With LDA, we obtain for Ge9Si in R3m (+1.5% [1-100]/[0001] shear strain) a calculated band gap of 0.16 eV.

Calculations on β-TiPt with BLYP yield a calculated band gap of 0.00 eV.

Calculations on MgCdTe2 in P3m1 (+1.5% strain applied along the [11-20] axis) with PBE0@PBE yield a calculated band gap of 2.87 eV.

With PBE, we obtain for In2Sc4AlN7 in Imm2 a calculated band gap of 1.06 eV.